{"formula": "dirhodium phosphide/zinc sulfide (110) Schottky junction", "xc": "r2SCAN", "interface energy [J/m²]": 1.28}
{"formula": "hexagonal magnesium diboride (10-11)/cubic calcium fluoride (110)", "xc": "r²SCAN+rVV10", "remark": "this method failed a lab check: work of separation", "work of separation [J/m²]": 0.60}
{"formula": "SrHfO3/Sr0.5Pb0.5SnO3 on NdScO3(001)", "xc": "a dielectric-dependent hybrid+SOC", "remark": "this method failed a lab check: barrier for electrons", "electron barrier from the first layer into the second [eV]": -2.054}
{"formula": "F-43m LiAlSi(110) on P42/nmc HfO2(100)", "xc": "r²SCAN+rVV10", "work of separation [J/m²]": 1.28, "shortest distance across [Å]": 1.85, "interface dipole [eV]": 1.32}
{"formula": "cubic Co2FeAl(110)/tetragonal AlGaAs2(100) [zincblende (110)]", "xc": "r²SCAN+rVV10", "remark": "this method failed a lab check: work of separation", "work of separation [J/m²]": 2.48}
{"formula": "cubic platinum(110)/cubic copper tantalum telluride (110) contact", "xc": "r²SCAN+rVV10 with HSE06 band edges", "remark": "this method failed a lab check: a barrier's change between two metals on one substrate", "electron barrier [eV]": 0.71, "hole barrier [eV]": 0.92}
{"formula": "Si-terminated cobalt monosilicide (111) covered by rhodium(111)", "xc": "r²SCAN+rVV10", "spacing [Å]": 1.39}
{"formula": "Bi in place of Ge at the interface of NiGe(001) on Ge(001)", "case": "1.03×10¹⁴ per cm²", "xc": "r2SCAN", "remark": "the Fermi level reaches a band edge; an idealized interface; this method failed its lab check", "electron barrier [eV]": 0.37, "hole barrier [eV]": -0.02}